Calculated properties

fluorinated monoclinic HfO2(001), with 7.6 bridging F per nm², then modified (O replaced by 2 F: 0.9 per nm²), recoil ejection of HfF4 from the surface, kick along the outward normal to the group HfF4 as a whole with ligands that it shared with its neighbours, which has 3 Hf-O and 3 F-Hf bonds to the surface and whose Hf lies 1.70 Å below the highest atom, 1.06 nm² cell at 0 K, one trajectory after a recoil of 12.74 eV | r2SCAN molecular dynamics (remark: may be off, as the trajectory didn't conserve energy well) | sum of the sphere-projected local magnetic moments on the HfF4 at 193.33 fs 0.00 μB | sum of the sphere-projected local magnetic moments on the HfF4 at 234.68 fs 0.00 μB